SnAu10Ca (No. 47) by r²SCAN => distance between nearest gold atoms 2.73 angstrom, Au–Sn nearest-neighbor distance 3.11 angstrom, Ca–Au nearest-neighbor distance 3.20 angstrom
Ga2V6C (No. 139) by r²SCAN => density of states at the Fermi level 0.42 per eV per atom
Nb2Se2ICl (No. 44) by r2SCAN+rVV10 => E_hull 33 meV per atom, energy of cohesion 4.72 eV per atom, D_calc 5.79 g/cm³, heat of formation with spin-orbit effects included -1.092 eV per atom
YSiBO5 (No. 144) by r²SCAN => O 2p electron count per atom (filled states) 5.0, oxygen 2p band centre (filled states only, valence band top at zero) -3.10 eV